crystal & system & method & remark & charge state adopted at the electrode's Fermi energy [e] & number of electrons transferred from the defect to the electrode (Bader) & q$_{B}$(La), the net Bader charge [e] \\
\hline
La on Hf's site in a stack of monoclinic HfO$_{2}$(010) between TiN(001) electrodes & 7-fold O-coordinated site in m-HfO$_{2}$, 8.3 Å from the electrode's outermost plane at interface 1, 9.4×10¹³ cm⁻² & LAK & one site in one model & -1 & -0.46 & 2.16 \\